Simulation summary

## Mg₂PBr (R3m)
LDA results
Hill-averaged shear modulus GH: 10.68 GPa
VRH-averaged elastic modulus E: 28.96 GPa
second-order elastic constant C11: 68.78 GPa
second-order elastic constant C12: 40.47 GPa
second-order elastic constant C13: 16.80 GPa

## Zn3SSe2 (I-4m2)
Stillinger-Weber (force field) results
Hill-averaged shear modulus GH: 32.29 GPa
VRH-averaged elastic modulus E: 84.91 GPa
second-order elastic constant C11: 115.3 GPa
second-order elastic constant C12: 49.51 GPa
second-order elastic constant C13: 61.03 GPa
second-order elastic constant C33: 113.6 GPa

## YSc₂GaN₄ (Cm)
PET-OMat-S+D3(BJ) (machine-learned potential) results
Hill-averaged shear modulus GH: 101.0 GPa
VRH-averaged elastic modulus E: 254.3 GPa

## half-Heusler VRuSb (F-43m)
PBE results
Hill-averaged shear modulus GH: 48.37 GPa
VRH-averaged elastic modulus E: 132.0 GPa
second-order elastic constant C11: 232.9 GPa
second-order elastic constant C12: 127.4 GPa
second-order elastic constant C44: 45.64 GPa